Compound	Case	Theory	Result
α-GaN	pair made of Be in an interstitial position and Mn at the Ga position, charge +2, Cs symmetry, local vibrational mode: the 2nd highest of 7	r2SCAN	proportion of the vibrational mode's kinetic energy localised on the beryllium of the defect 0.61; fraction of the mode's kinetic energy on an N atom 1.68 Å from the defect's Be (larger fraction of 2 such atoms) 0.12; proportion of the vibrational mode's kinetic energy carried by an N neighbour 1.68 Å away from the Be of the defect (lesser share of 2 such neighbours) 0.11; tilt of the defect Be atom's oscillation direction away from the c-axis 90 °
β-CSi	pair made of a vacancy on the Si sublattice and a C-on-Si antisite, 3C polytype, charge -1, Cs symmetry, local vibrational mode: the highest of 3, mostly of atoms other than the defect's C, in a phonon gap	r2SCAN	weight in the mode's kinetic energy distribution (KED) of a single C at 1.69 Å from the defect C, highest of 3 such atoms 0.29; mode kinetic energy fraction on the 2nd largest contributor of the 3 C neighbors 1.69 Å from the defect's C 0.22; fraction of the mode's kinetic energy on one C atom 1.69 Å from the defect C (3rd largest among 3 such atoms) 0.10; proportion of the vibrational mode's kinetic energy localised on the carbon of the defect 0.04